Computed values

Compound & Symmetry & Theory & Remark & Formation energy [eV per atom] \\
\hline
orthorhombic AlCo2NbRu2 & Imm2, no. 44 & HSE06 & doubtful: it includes the strain energy of another functional's geometry & 0.10 \\